- ordered Hf₀.₅Zr₀.₅O₂ (#7), vacancy-H pair (V_{O}–Hᵢ), polar orthorhombic phase, Hf and Zr in alternate (001) planes, charge -1, at a 4-fold site of O, C1 symmetry, local vibrational mode: the 2nd highest of 2: RPBE at r²SCAN's lattice harm. freq. 1123 cm-1
- bare Si-Co-Si-terminated CoSi₂(111) surface, MoO2Cl2 adsorbed, 1.10 nm² cell, gas at 10 Pa: transition-state theory on r²SCAN+rVV10 (remark: not checked against measurements; the adsorbed molecule has a nearly broken bond) log10 θeq of the intact molecule at 250 °C, neglecting reactions 0.0
- amorphous InGaZnO₄ generated with a cooling rate of 3 K/ps, In atom (neighbours O at 2.05, 2.09, 2.14, 2.15 and 2.28 Å; nearest metal Zn at 2.83 Å; 4.32 Å from the defect) at an O vacancy (charge +1; the missing O was bonded to 1 In, 1 Ga and 1 Zn; nearest metals In at 2.0 Å, Zn at 2.0 Å, Ga at 2.6 Å, Ga at 3.2 Å and In at 3.8 Å): r2SCAN meta-GGA (remark: a learned potential made the glass; it may ionize in a larger cell; this form is never the stable one in HSE06) spin-up minus spin-down s-electron count in the atomic PAW sphere 0.004 electrons, p-orbital spin population in the atom's PAW sphere 0.001 electrons, atomic d spin population ρd within the PAW radius 0.000 electrons
- amorphous indium gallium zinc oxide with an atomic ratio of In:Ga:Zn = 2:1:1, Ga atom (bonded to 5 O; 2.68 Å from the defect) at interstitial H (charge -1; as a hydroxyl; nearest metals Zn at 2.5 Å, Zn at 2.6 Å, Ga at 2.7 Å, In at 2.8 Å and Ga at 3.0 Å): LAK on r²SCAN geometries (remark: such values missed their lab check; a learned potential made the glass; the structure isn't a minimum in HSE06; metals trap two of the electrons, and in HSE06 such forms are almost never as stable as charge +1; includes a lasting rearrangement of the glass) gallium-71 quadrupolar coupling C_Q 17.5 MHz
- wurtzite Zn₀.₆₇Mg₀.₃₃O:Y with 4.17% cation-site substitution and 2.08% of cation sites vacant for charge compensation, stress-free, one quasi-random Zn29Mg16Y2O48 cell: r2SCAN meta-GGA (remark: not checked against measurements) lattice parameter a 3.292 angstrom, c 5.103 angstrom
- tetragonal (P42/nmc) HfO2 with La on 12.5% of the cation sites and compensating vacancies on 3.12% of the O sites, clamped to the polar phase's (111) plane at 0% biaxial strain, in its own lowest orientation, one quasi-random Hf28La4O62 cell: r²SCAN+rVV10 (remark: the tetragonal cell is distorted, and is tetragonal only on average; nearer to cubic than to tetragonal) ⟨Z*⟩ of La 4.22 e, ⟨Z*⟩ of Hf 5.20 e, ⟨Z*⟩ of O -2.62 e
- Ru(0001) at a terrace loading of 1.0 Cl/nm², etch step *RuOCl2 + *Cl → RuOCl3(g) (the Ru is an adatom, and takes Cl from the terrace), 1.01 nm² cell: RPBE//r²SCAN+rVV10 (remark: not checked against measurements; the open-shell product is less sure) net reaction energy after product desorption 3.96 eV, E_des of the product from its lowest-energy adsorbed state found 3.53 eV
- [ReO₂F₂(OH)(H₂O)](aq), distorted octahedral, singlet: ωB97M-V/SMD//B3LYP-D4 with no outer waters HOMO energy level (E_HOMO) -11.928 eV, LUMO eigenvalue (state may have diffuse character) -1.350 eV, Gibbs energy of solvation in a continuum solvent -78.5 kJ mol⁻¹, μ 7.02 D
- polar orthorhombic (Pca21) HfO2 with La on 3.12% of the cation sites, Sc on 3.12% of the cation sites and compensating vacancies on 1.56% of the O sites, stress-free, one quasi-random Hf30LaScO63 cell, uniform polarization reversal with oxygen crossing the cation planes, through Pbcm: r²SCAN+rVV10 volume per cation at the transition state 32.66 Å3, computed band gap Eg (at the transition state) 3.9 eV
- amorphous SiO₂ with 4.1×10¹⁴ OH/cm², reaction WF6 → WF5* + F* at a full inhibitor layer of (dimethylamino)trimethylsilane (bound by SiMe3(NMe2) + H* → SiC3H9* + C2H7N; 2.8 per nm²), less one molecule per cell,, 1.45 nm² cell, gas at 10 Pa: transition-state theory on rev-vdW-DF2//r²SCAN+rVV10 (remark: not checked against measurements; an unconfirmed saddle; one patch of a glass that a learned potential made; the product can fall back, so it assumes a further step that takes 1 s; the slab has a lower form; with estimated vibrations) log10 of the net rate per site in s⁻¹ at 250 °C, ignoring competing reactions -9.9, log10 of the net rate per site in s⁻¹ at 400 °C, ignoring competing reactions -10.9, log10 of the net rate per site in s⁻¹ at 550 °C, ignoring competing reactions -11.5
- palladium at the Σ13 (510)[001] symmetric tilt boundary of body-centered cubic Mo, one solute atom per 0.76 nm²: r2SCAN meta-GGA (remark: not checked against measurements) solute segregation energy at the fracture surface, lowest-energy site of both surfaces, relative to a substitutional site in bulk Mo (negative means attraction to the surface) -2.25 eV
- germanium, erbium at a substitutional site, μ_i = μ_i(pure element) for every species: rev-vdW-DF2 with HSE06 band edges (remark: an unsure finite-size correction; the guest's 4f shell is frozen; not checked against measurements) defect formation energy E^f for a mid-gap Fermi level 0.85 eV, q minimizing the formation energy E_f(q) at EF = Eg/2 above the VBM -1 e